Task: estimate the r²SCAN+D3(BJ)-ATM result for Ca<sub>3</sub>Ti<sub>5</sub>SbO<sub>12</sub> (space group Cm, No. 8) (middle pair) (remark: doubtful: it includes the strain energy of another functional's geometry).
Answer: pair interaction energy (negative = attractive) 0.362 eV

Q: What does TPSSh give for Li<sub>2</sub>HgBr<sub>4</sub> (space group P-42m, No. 111)?
A: The calculated maximum gap around the Fermi energy is 3.122 eV and the calculated energy separation between the highest filled and lowest empty states is 3.122 eV.